Compound & Symmetry & Method & Remark & ΔE (vs. Pbcn phase) [meV/atom] \\
\hline
beta-MgH2 & Pa-3 & DFT (LDA) & doubtful: it includes the strain energy of another functional's geometry & 19.63 \\